At the B2GP-PLYP-D3(BJ)//ωB97X-D3(BJ) level, gaseous RuO2F⁺ (triplet, cation of: fluorodioxoruthenium) (remark: the singlet is spin-contaminated, so the true gap may differ much; a ground state's spin is unsure; spin-contaminated) shows an electronic energy of the singlet state with respect to the triplet state of 0.12 eV. According to ωB97M-V with measured sublimation enthalpies and rev-vdW-DF2's formation energy of the solid, the reaction Ir(CH2CHCH2)(CO)3(g) + Al(C2H5)3(g) → IrAl(s) + 5/6 CH3CHCH2(g) + 13/4 C2H4(g) + 3 CO(g) + H2(g) (remark: this method missed its lab check) has a ΔH(298 K) of reaction of 1.31 eV. At the ωB97M-V//ωB97X-D3(BJ) level, SiFBr⁻ formation by electron attachment to gas-phase SiFBrI with loss of a neutral iodine atom (remark: not checked against measurements) shows a reaction threshold energy from thermochemistry at 0 K of 0.27 eV. At the HSE06-D3(BJ)//r2SCAN+rVV10 level, the reaction AsH3(g) + Cl* → AsH2* + HCl(g) (exchange with a surface group; the two bonds swap partners) at a surface Ge atom next to Si on chlorine-covered Si(001) with a (2×1) reconstruction (cell area 2.36 nm²) (remark: its k-points omit Γ, so the gap may be too wide) shows a calculated thin-slab band gap with surface states for the starting surface of 2.29 eV, a vacuum-aligned highest occupied eigenvalue of the initial slab of -6.72 eV, a slab LUMO energy relative to vacuum before the reaction step of -4.42 eV, a calculated thin-slab band gap with surface states for the product surface after any gaseous product has desorbed of 2.29 eV, a vacuum-referenced highest occupied level of the reacted slab once any volatile product has desorbed of -6.58 eV and an E<sub>LUMO</sub> of the reacted slab vs. vacuum (any gas-phase product removed) of -4.29 eV. At the r2SCAN+rVV10//rev-vdW-DF2 level, the reaction HCO* → CH* + O* on Si-terminated NbSi2(10-12) (remark: the same calculation in rev-vdW-DF2 missed its lab check) shows a reaction barrier measured from the adsorbed reactant of 0.34 eV. At the r2SCAN+rVV10 level, the reaction O-H* + Hf(NMe2)4 → O-Hf(NMe2)3* + HNMe2 (first ligand exchange) on monoclinic ZrO<sub>2</sub>(-111) with a bridging hydroxyl coverage of 4.5 OH/nm² (1.33 nm² supercell) shows a ZPE(TS) − ZPE(adsorbed state) of -0.13 eV, a ZPE correction to the apparent activation barrier, measured from the separated reactants of -0.05 eV, a change in the pre-reaction adsorption energy on including ZPE of 0.08 eV and a zero-point vibrational contribution to the energy of reaction, from isolated reactants to isolated products of 0.02 eV. At the HISS level, H_i near the a-HfO<sub>2</sub>/a-Al<sub>2</sub>O<sub>3</sub> interface (4.5 Å from interface 2 in a-HfO<sub>2</sub>, bonded to 1 O for q = +1 and to 2 Hf for q = -1) (remark: one site in one model; not converged with the cell's size; the same calculation in HSE06 missed its lab check) shows a thermodynamic charge-state transition energy (+1/-1) measured from the valence band top of amorphous HfO<sub>2</sub> of 4.01 eV. According to optB88-vdW//rev-vdW-DF2, Al(CH<sub>3</sub>)<sub>2</sub>F/γ-TiAl(110) (Al-terminated) (remark: the same calculation in rev-vdW-DF2 missed its lab check) has an adsorption energy E<sub>ads</sub> (negative = bound) of -1.39 eV and an E<sub>form</sub> using solid Al and CH<sub>4</sub>, HF and H<sub>2</sub> gases as references of -1.73 eV. According to scalar-relativistic ωB97M-V, an isolated pair of neutral Ir and Bi atoms (lowest electronic state found, head-on collision, by centre-of-mass energy) (remark: not checked against measurements) has a distance of closest approach at 300 eV of 1.057 angstrom, a distance of closest approach at 1000 eV of 0.802 angstrom and a distance of closest approach at 3000 eV of 0.602 angstrom. According to r2SCAN+rVV10, one Kr atom in amorphous Si4O5N2 (at one cell's lowest site, centred 3.15 Å from the nearest atom of the undisturbed glass, closest contact Kr to O 3.20 Å) (remark: not checked against measurements; a learned potential made the glass) has an incorporation energy relative to the isolated gas species (negative if bound) of -0.28 eV and a ZPE correction to the solution energy of 0.01 eV. At the PBE0-D3(BJ)//ωB97X-D3(BJ) level, the gas-phase ion-pair formation e⁻ + SiF3(OSiMe3) → SiF3⁻ + OSiMe3⁺ (rearranged) + e⁻ (remark: not checked against measurements) shows a reaction threshold energy from thermochemistry at 0 K of 9.76 eV. According to r2SCAN on r2SCAN+rVV10 geometries, a C atom (bonded to 3 H and N; one of 2 alike) of intact adsorbed 1,3-dimethylimidazol-2-ylidene on amorphous Al<sub>2</sub>O<sub>3</sub> surface at a coverage of 7.2 OH per nm² (θ = 0.90 nm⁻²) (remark: one small patch, and a learned potential made the glass; the surface is metastable, as it has a lower form) has a ground-state Bader charge of C of 0.31 e, a QTAIM charge of C in the presence of the core hole, including the hole's charge of -0.77 e, a number of electrons gained by the adsorbate on core-hole formation from Bader analysis, which overestimates the charge transfer of 0.09 and a range of initial-state C 1s core-level shifts among like atoms (max − min) of 0.19 eV. At the harmonic transition-state theory on RPBE//rev-vdW-DF2 level, the reaction Al(CH3CH(CH2)CH3)(dmap)* → Al(dmap)* + CH3CH(CH2)CH3* on Al-terminated θ-CuAl2(001) (dmap: 1-dimethylamino-2-propoxide) shows a log10(k<sub>1</sub>/s⁻¹), forward step, T = 200 °C of 4.5, a log10(k<sub>1</sub>/s⁻¹), forward step, T = 300 °C of 5.9, a log10(k<sub>1</sub>/s⁻¹), forward step, T = 400 °C of 6.9 and a log10 of the backward rate constant in site⁻¹ s⁻¹ at 300 °C and unit coverages of 6.0. According to RPBE on r2SCAN geometries, a knocked-on arsenic atom in cubic GaAs (F-43m, #216) (primary knock-on atom with 4 bonds to Ga, initial kinetic energy 14.3 eV, directed along [0.75 0.4 1], 54° from head-on with a bonded neighbor, aimed 1.3 Å wide of the As atom 3.8 Å ahead, one 144-atom simulation at 0 K) (remark: not checked against measurements) has a maximum potential energy along the trajectory relative to the perfect crystal of 11.01 eV. According to ωB97M-V//ωB97X-D3(BJ), the gas-phase protolysis MnCp2 + N2H4 → Mn(NH2NH)Cp + CpH (remark: this method missed its lab check on activation energies; the saddle lies below the separated products; a ground state's spin is unsure) has an activation enthalpy at 298 K (from separated reactants, sextet path) of 71.5 kJ/mol. According to PBE0-D3(BJ)//ωB97X-D3(BJ), gaseous AlCl3(OH2) (name: aquatrichloroaluminium) (remark: not checked against measurements) has an ionisation energy (vertical) of 10.70 eV, an ionization energy (adiabatic) of 10.20 eV, a vertical first electron affinity of 0.30 eV, an adiabatic electron affinity for forming the anion as weakly bound fragments of 0.85 eV and a vertical electron detachment energy of the weakly bound anionic fragment complex of 5.93 eV. At the RPBE level, a single Co adatom on one layer of pseudomorphic W on Ru(0001) (remark: not checked against measurements; functionals disagree on its spin; the added element's arrangement is assumed) shows an adatom migration barrier for hopping in the most favourable direction of 0.195 eV. At the RPBE//r2SCAN+rVV10 level, the removal of one surface atom as H2O(g) on initially bare rutile TiO2(110), after adsorbing 3.5 HCl per nm² (1.15 nm² cell) (remark: not checked against measurements; a rebuilt layer, which a real surface needn't reach; an upper bound; sensitive to the slab's thickness) shows an energy required for removal at the least strongly held site found, any ligands being taken from the surface of 0.58 eV. According to r²SCAN, interstitial Cl (Cl<sub>i</sub>) in bixbyite In<sub>2</sub>O<sub>3</sub> (Ia-3, #206) has a Q<sub>Bader</sub>(Cl), q = +3 of 0.73 e, a Q<sub>Bader</sub>(Cl), q = +1 of 0.12 e, a Q<sub>Bader</sub>(Cl), q = 0 of -0.48 e and a Q<sub>Bader</sub>(Cl), q = -1 of -0.63 e. At the r²SCAN level, the O self-interstitial (O<sub>i</sub>) in low quartz (SiO<sub>2</sub>) (total magnetic moment 0 μB for q = 0 and 1 μB for q = -1) (remark: a lower electronic state was found; such values missed their lab check) shows a ΔE<sub>rel</sub> at q = 0, initial geometry q = -1 of 2.85 eV, a dimensionless Huang–Rhys coupling constant S for the defect relaxing in charge state 0 from its charge -1 geometry of 79, an effective phonon energy at charge 0, 0/-1 configuration coordinate of 33 meV and an effective phonon energy at charge -1, 0/-1 configuration coordinate of 50 meV. According to HSE06, V_O + S near the interface of a-Al<sub>2</sub>O<sub>3</sub> on a-InGaZnO<sub>4</sub> (in the amorphous Al<sub>2</sub>O<sub>3</sub>, 0.6 Å away from interface 1) (remark: one site in one model; its depth differs with its charge) has a net spin moment, q = +4 of 0.00 μ_B, a d(S–O), shortest bond of the S atom, q = +4 of 1.522 angstrom and a net atomic charge on the S atom from IAO population analysis, charge state +4 of 1.04 e. According to rev-vdW-DF2, gaseous ZrBr4 (from the crystal with space group Pa-3, 8 formula units per primitive cell, hypothetical packing copied from the Ti analogue) has a magnitude of the molecular dipole of 0.00 D, a lowest harmonic frequency ω<sub>min</sub> of 59 cm⁻¹ and an average zirconium–bromine bond length of 2.476 angstrom. At the HSE06 level, Sb on Ga's site in wurtzite GaN (P63mc) (net spin 0 μB at charge +2 and 1 μB at charge +1) shows a generalized coordinate change ΔQ, charge states +2/+1 of 1.57 amu^½ Å and a largest atom displacement on changing charge state, +2/+1 of 0.15 angstrom. According to r2SCAN+rVV10//rev-vdW-DF2, NiCl on Al/Ni-terminated NiAl(110) (remark: the same calculation in rev-vdW-DF2 missed its lab check) has a formation energy relative to Ni(s), HCl(g) and H<sub>2</sub>(g) of -0.39 eV. At the r²SCAN level, P on Ge's site at the 30° Shockley partial in Ge (Fd-3m) (Burgers vector 1/6⟨112⟩, line along ⟨110⟩, glide plane (111), core structure: glide set, with its core atoms paired along the line, one defect per 16.1 Å of line) (remark: this method missed its lab check in Si) shows a dislocation binding energy for a Fermi level 0.09 eV above the valence band maximum, positive if attractive of 0.28 eV and a dislocation binding energy for a Fermi level 0.23 eV above the valence band maximum, positive if attractive of 0.28 eV. At the HSE06 level, F_O in low-density a-InGaZnO<sub>4</sub> (5.24 g/cm³) (on a fourfold-coordinated O site with Ga (1.86, 1.90 Å) and Zn (2.03, 2.27 Å) neighbors in the defect-free host) (remark: a learned potential made the glass; not checked against measurements; one site in one model; the ion has left its site, so it's more like an interstitial near a neutral vacancy) shows a (+/−) charge transition level below the CBM of -0.35 eV. At the r2SCAN+rVV10 level, a short-circuited CoSi<sub>2</sub>(111)/AlN(0001)/CoSi<sub>2</sub>(111) capacitor with a wurtzite film and Si-terminated electrodes (monodomain film of 8 cation layers, CoSi<sub>2</sub> in the fluorite structure strained to match it, abrupt interfaces) (remark: this method missed its lab check; an electrode reconstructed; includes any change in the interface's bonding) shows a change in the interfacial barrier E<sub>C</sub> − E<sub>F</sub> on ferroelectric switching (P away from minus toward the electrode) of -0.47 eV, an electron barrier change ΔΦ<sub>n</sub> upon switching, scaled to the thick-film limit (polarization away from the electrode minus toward it) of -0.47 eV and an effective screening length of the metal–ferroelectric interface of -0.015 angstrom. According to DD-RSH-CAM, interstitial Al in Dy2O3 (Ia-3) (remark: a lower state may be missing; this method missed its lab check) has a highest thermodynamically stable charge state of 3 e and a lowest stable charge state of -1 e. According to r2SCAN+rVV10, the etch step (*Si)GeF3 + HF(g) → *SiH + GeF4(g) (HF breaking the last Ge-Si back bond) on Si(111) surface with each topmost Si atom bonded to one H atom (cell area 1.15 nm²) (remark: this method missed its lab check on barriers; a lower path may exist) has an E<sub>a</sub> (from the adsorbed state) of 1.99 eV, a saddle-point energy relative to the separated-reactant asymptote of 1.64 eV and a reverse barrier height measured from the adsorbed product state of 1.48 eV. According to HSE06 on r2SCAN geometries, an O atom (bonded to 1 In and 2 Ga; 2.88 Å from the defect) at interstitial H (charge +1; as a hydroxyl; nearest metals Ga at 2.4 Å, Ga at 2.4 Å, In at 2.9 Å, In at 3.1 Å and Ga at 3.1 Å) in amorphous indium gallium zinc oxide with an atomic ratio of In:Ga:Zn = 2:2:1 (remark: such values missed their lab check; a learned potential made the glass) has a NQCC C_Q for ¹⁷O of 6.50 MHz. At the HSE06 level, the vacancy-H pair (V<sub>C</sub>–H<sub>i</sub>) in zincblende SiC (3C polytype, charge 0, spin 1/2, about C2v symmetry, nucleus: C with 4 Si at 1.88 to 1.89 Å, 4.7 Å from the atom with the most spin, mean of 2 alike) shows a ¹³C Fermi contact term a of 7.94 MHz, a ¹³C anisotropic hyperfine parameter b (A∥ = a + 2b) of 1.23 MHz, an atomic spin population (Voronoi partitioning) of 0.012 electrons, a N<sub>s</sub>↑ − N<sub>s</sub>↓ in the atom's PAW sphere of 0.001 electrons and an integrated p spin density inside the atomic PAW sphere of 0.006 electrons. According to GGA-PBEsol, rock salt ZnO with Mg on 16.7% of the cation sites (stress-free, one quasi-random Zn40Mg8O48 cell) (remark: not checked against measurements) has a cell parameter a of 4.256 angstrom.